Task: estimate the PBE result for VNb2TaO10 [#81] (-1.2% isotropic strain within the (001) plane) (remark: doubtful).
Answer: mean electron effective mass 1.10 m_e

Task: estimate the PBEsol result for bismuth antimonate [#65] (+1.6% biaxial strain parallel to (001), zero out-of-plane strain) (remark: doubtful).
Answer: mean electron effective mass 0.36 m_e

Q: What does rev-vdW-DF2 give for InB7N8 [#35]?
A: The mean electron effective mass is 0.75 m_e.

Task: estimate the PBE+D3(BJ) result for ordered AlSe0.5S0.5 [#160] (using the Ga2SeS cell parameters).
Answer: mean electron effective mass 0.45 m_e